Simulation summary

1. TbNaSiS4 (space group P2_1/m, no. 11): r2SCAN shifted to the HSE06 gap refractive index n for 589 nm light polarised almost normal to the a–b plane 2.25, refractive index nb at 589 nm 2.28, index of refraction at 589 nm along a principal axis tilted 10° from a 2.34
2. Zn2Ru2CaB (space group P4/mmm, no. 123): r²SCAN ε2^inter(0.5 eV) 59, ε2^inter(0.75 eV) 40, ε2^inter(1 eV) 28, ε2^inter(1.25 eV) 17, ε2^inter(1.5 eV) 10, ε2^inter(2 eV) 9.8
3. Pu3NpK3Te8 (space group R-3m, no. 166): r2SCAN+rVV10 Np–Te nearest-neighbor distance 3.07 Å, Pu–Te nearest-neighbor distance 3.14 Å, K–Te nearest-neighbor distance 3.50 Å
4. VAg3Te4 (space group Pmn2_1, no. 31): r2SCAN + spin-orbit coupling band gap Eg including spin-orbit coupling (r2SCAN) 0.20 eV
5. Ga3PuB4O12 (space group C2, no. 5): r2SCAN+U ΔE_hull 7 meV per atom, crystal density 5.83 g/cm³
6. C14H16N2O (space group P-1, no. 2): r2SCAN+rVV10 ΔE_hull 152 meV per atom, atomisation energy per atom 4.89 eV/atom, crystal density 1.34 g/cm³
7. Cu2SrBaP2 (space group P-3m1, no. 164): r²SCAN barium 5p occupation number per atom 6.0, occupied Ba 5p band center relative to the Fermi level -13.88 eV, copper 3d occupation number per atom 9.8, occupied Cu 3d band center relative to the Fermi level -3.21 eV, phosphorus 3p occupation number per atom 4.7, occupied P 3p band center relative to the Fermi level -2.95 eV
8. Rb3La2BiSe6 (space group C2/m): r2SCAN + spin-orbit coupling VB spin splitting 0.00 meV, coefficient α of the SOC-induced valence-band spin splitting 0.00 eV Å, conduction band spin-splitting energy 0.00 meV, conduction-band spin-splitting coefficient α 0.00 eV Å
9. HfWCr (space group Imma): r²SCAN unscreened plasma energy of the conduction electrons 3.90 eV, minimum unscreened plasma energy over polarizations 3.71 eV, lowest-energy plasmon 9.86 eV, absorptance averaged over the solar spectrum in the opaque limit 38 %, visible transmittance T_vis at a film thickness of 10 nm 12 %, spectral width of the indefinite-permittivity range 0.00 eV
10. Sn3Zr5Ge (space group P6_3/mcm, no. 193): r²SCAN theoretical band gap 0.0 eV
11. PtCo2Si2 (space group P4/mbm, no. 127): HSE06 maximum absolute local magnetic moment on Co (atomic-sphere integration) 0.91 μ_B, maximum absolute local magnetic moment on Pt (atomic-sphere integration) 0.12 μ_B
12. nickelblödite (Na2Ni(SO4)2·4H2O): r2SCAN+U net spin moment 0.1 μB per atom
13. Ba2Sr(BO3)2 (space group R-3m): r²SCAN basal-plane hole effective mass 1.3 m0, hole eff. mass (c direction) 17 m0
14. NpCoPb2O8 (space group Cmmm, no. 65): r²SCAN effective mass of electrons 1.70 m0
15. ZrPd3Rb2S6 (space group Fmmm, no. 69): r²SCAN mean Bader charge on rubidium atoms 0.86 e, mean Bader charge on palladium atoms 0.29 e, mean Bader charge on zirconium atoms 2.12 e, mean Bader charge on sulfur atoms -0.78 e
16. Mn2Na2S3 (space group C2/c, no. 15): r2SCAN shifted to the HSE06 gap refractive index for 589 nm light polarised parallel to the a-axis 2.17, refractive index at 589 nm normal to the ab plane 2.21, refractive index nb at 589 nm 2.26
17. RuNiCrMo (space group Pmmm, no. 47): r²SCAN elastic constant C44 170 GPa, elastic constant C55 164 GPa, elastic constant C66 178 GPa
18. Zn9Au2Ag3 (space group C2/m, no. 12): r²SCAN DOS at EF with SOC 0.23 per eV per atom
19. C11H8N4 (space group P2_1/m, no. 11): r2SCAN+rVV10 shifted to the HSE06 gap direct contribution to the absorption coefficient at 589 nm 0.00 per μm, photovoltaic efficiency limit of a 0.5 μm film from direct optical transitions 15.6 %
20. AlIn2Y3 (space group P4/mmm, no. 123): r²SCAN ⟨V_Bader⟩(Y) 18.3 Å3, ⟨V_Bader⟩(In) 33.5 Å3, ⟨V_Bader⟩(Al) 30.5 Å3
21. Ga2Ta5As (space group Fmmm, no. 69): r²SCAN theoretical band gap 0.0 eV
22. InTaHf2 (space group P4/mmm, no. 123): r²SCAN ε2^inter(3 eV) 21, ε2^inter(5 eV) 11
23. CeLaLi2Se4 (space group P2/m, no. 10): r2SCAN+rVV10 heat of formation -1.9 eV/atom
24. YScCu2Si2 (space group P-3m1): r²SCAN L* (CIELAB colour) 75, a* 4, color parameter b* 14, CIELAB chroma 14